First-principles data

| Formula | System | Theory | Remark | O 1s binding energy (referenced to the vacuum level of the adsorbate-free surface, calibrated to one measured line) [eV] | XPS chemical shift of O 1s from the substrate component [eV] |
|---|---|---|---|---|---|
| amorphous HfO2 with 6.7 OH per nm² | surface O atom (bonded to 3 Hf; 3.9 Å below the adsorbate-free surface's top heavy atom) beside intact adsorbed Zr(NMe2)4, coverage 0.84 per nm² | PBEsol ΔSCF on r2SCAN+rVV10 geometries | its lab check passed, but had no case like this; one small patch, and a learned potential made the glass; at best metastable, as a reacted form is lower; a bond of the surface opens | 534.40 | -0.12 |
| α-cristobalite SiO₂(101) surface with 4.9 single silanol groups per nm² | O atom (in F4HOW; bonded to H and W; donating an H bond to O) of the adsorbed product of the step O-WF5* + H2O → O-WF4(OH)* + HF (earlier: WF6 binds at O-H and loses F as HF), surface coverage 0.61 nm⁻² | HSE06 ΔSCF on r2SCAN+rVV10 geometries | its lab check passed, but had no case like this; the product may have lower forms | 538.43 | 0.48 |